DFT results

In experiments on AlSb (F-43m), the shear modulus is 32.5 GPa (isotropic average). In experiments on AlSb (zincblende, F-43m), the Young's modulus is 79.4 GPa (isotropic polycrystal average). We ran PET-MAD-S 1.6 (machine-learned potential) on rock-salt AlSb and found that its Voigt–Reuss–Hill shear modulus is 21.86 GPa, its Young's modulus (Voigt–Reuss–Hill average) is 58.17 GPa, its elastic constant C11 is 132.4 GPa, its elastic constant C12 is 19.73 GPa and its elastic constant C44 is 10.15 GPa.

We ran PET-OMAD-S (machine-learned potential) on SnSi3C2Ge2 (space group Cmm2) and found that its Voigt–Reuss–Hill shear modulus is 47.40 GPa, its Young's modulus (Voigt–Reuss–Hill average) is 123.2 GPa, its ν_H is 0.299, its longitudinal sound speed in the polycrystalline material is 5.900 km s⁻¹, its v_t (polycrystal) is 3.158 km s⁻¹ and its θ_D from the mean sound velocity is 414.5 K.